r²SCAN predicts that ZnSc8Hf3Zr4N16 [R3m] has a lowest principal plasma energy of 4.20 eV, a plasma frequency anisotropy ωp,mid/ωp,max along the principal axes of 1, a fraction of incident solar radiation absorbed by a flat surface of 40 %, a visible light transmittance of a film 10 nm thick of 91 %, a localized surface plasmon resonance quality factor −ε1/ε2 at 633 nm of 1.77 and a reflectance R at λ = 633 nm of 63 %. r²SCAN gives the InLiMg2Sb4(012) surface [Pc] (remark: perhaps lowered by a distortion) a surface energy per unit area of 0.47 J m⁻². G0W0@r2SCAN gives B4Nb [P63/mmc] (start: r²SCAN) a hot-electron lifetime at 2 eV (G0W0) of 8.7 fs, an electron λ_inel (2 eV, G₀W₀) of 6.2 nm, a hot-hole lifetime at 2 eV (G0W0) of 5.5 fs, an inelastic mean free path (IMFP) of 2 eV holes from G₀W₀ of 3.7 nm and an electron λ_inel (5 eV, G₀W₀) of 1.4 nm. r2SCAN+rVV10 gives B2Se4Zn [I-42m] a V/N of 18.4 Å³ per atom. anisotropic Eliashberg theory in r2SCAN gives Na3BaTa4O12 [Im-3] an anisotropic Eliashberg Tc (r2SCAN) of 0.0 K. r2SCAN+rVV10 predicts that B6VW2 [R-3m] has a formation energy of -0.50 eV/atom. r²SCAN gives N4NbTi4 [Cm] a relative spread of the superconducting gap over the Fermi surface (r2SCAN, with any SOC correction) of 49 %, a defect-free London length λL calculated with r2SCAN, including the spin-orbit correction if any of 71 nm, a r2SCAN superconducting coherence length in the clean limit, including any spin-orbit correction of 83 nm, a λep⟨(ħω)²⟩ in r²SCAN, including any correction for spin–orbit coupling of 928 meV² and a logarithmically averaged phonon energy ħω_log of 32.2 meV. r2SCAN+rVV10 predicts that CaSnTe2 [C2/m] has a shear modulus μ of 26 GPa and an elastic modulus (E) of 66 GPa. r²SCAN predicts that Al3Fe2Zn [Amm2] (no spin) has a ρ of 5.73 g/cm^3, a cohesive energy Ec of 3.67 eV/atom and a DOS at the Fermi level of 0.441 per eV per atom. r²SCAN predicts that AuInTe4Zn2 [I-4] has a V/N of 30.8 Å³ per atom. r²SCAN gives chalcopyrite MgP2Si (temperature: 300) a κL along the highest-κ direction at 300 K (r2SCAN, BTE) of 26.62 W/m·K, an average lattice thermal conductivity κL at 300 K without isotope scattering (Boltzmann transport equation, r2SCAN) of 27.05 W/m·K, a four-phonon contribution to the total scattering rate of heat-carrying phonons at 300 K (BTE, r2SCAN) of 6.4 %, a phonon mean free path at 50% cumulative lattice thermal conductivity at 300 K (BTE, r2SCAN) of 202.8 nm, a r2SCAN-BTE κl ∥ a at 300 K of 26.62 W/m·K and a phonon thermal conductivity along b at 300 K from r²SCAN Boltzmann transport calculations of 26.62 W/m·K. r²SCAN gives MnPd9 [P4/m] a magnetic moment per atom of 0.72 μ_B/atom. a learned potential, harmonic, on a structure that the potential relaxed and DFT didn't predicts that La2NiO6Ti [P-1] has a minimum optical mode frequency at Γ from a machine-learning force field (MLFF, imaginary modes negative) of 73 cm⁻¹, a MLIP highest zone-center phonon frequency without the non-analytical correction of 755 cm⁻¹, a minimum phonon frequency over cell-doubling q-points with a machine-learned interatomic potential (negative values denote imaginary frequencies) of 48 cm⁻¹, a largest imaginary phonon frequency from a machine-learning potential (given as negative, 0 if none) of 0 cm⁻¹, a phonon ω_max (MLIP) of 765 cm⁻¹ and an average phonon frequency from a machine-learning interatomic potential of 326 cm⁻¹. r2SCAN+U gives Nb4O5Ti [P4/m] a calculated Eg of 0.00 eV. r²SCAN gives BCa2ClN2 [R-3m] a formation energy of -1.75 eV/atom. r2SCAN+D4 predicts that Bi2Ge4S2Se5 [Cm] has a ρ of 6.04 g/cm^3 and a signed distance to the hull of all other phases (positive above) of 58 meV atom⁻¹.